First-principles data

[B2GP-PLYP-D3(BJ)//ωB97X-D3(BJ)] gas-phase dissociative attachment (e + CHF2CN → CN + CHF2⁻), parent molecule: difluoroacetonitrile (remark: not checked against measurements): thermodynamic threshold energy at 0 K = 4.31 eV
[ωB97M-V//ωB97X-D3(BJ)] dissociative electron ionisation of an isolated RuCl(CO)3 molecule giving neutral Ru(CO)3, Cl⁺ and 2 outgoing electrons (remark: not checked against measurements): thermodynamic threshold energy at 0 K = 16.65 eV
[r2SCAN-D4//ωB97X-D3(BJ)] gas-phase dissociative ionization e⁻ + ZnEt(SH) → ZnEt⁺ + SH + 2 e⁻ (remark: not checked against measurements): thermodynamic threshold energy at 0 K = 10.68 eV
[r2SCAN-D4//ωB97X-D3(BJ)] dissociative electron attachment to gas-phase NiCl2(OH2) yielding Cl⁻ and NiCl(OH2) (remark: not checked against measurements): thermodynamic threshold energy at 0 K = 0.10 eV